According to ωB97M-V/SMD//B3LYP-D4, the intermediate in the aqueous oxidation of the Si-As bond of Si(OH)3-AsH2 (a cluster model of arsenic-doped silicon) by HO2⁻ (3 further explicit waters, etchant at 1 mol/L, multistep oxidation; at this point: adduct) has a Si-As Wiberg bond order (bond to the leaving group) of 0.80, a q_IAO(central Si) of 1.59 e and a leaving As atom charge (IAO) of -0.19 e.
At the ωB97M-V/SMD//B3LYP-D4 level, the first intermediate in the aqueous cleavage of the Si-As bond of Si(OH)3-AsH2 (a cluster model of arsenic-doped silicon) by OH⁻ (3 further explicit waters, etchant at 1 mol/L, associative path; at this point: adduct) shows a Si-As Wiberg bond order (bond to the leaving group) of 0.62, a q_IAO(central Si) of 1.68 e and a leaving As atom charge (IAO) of -0.37 e.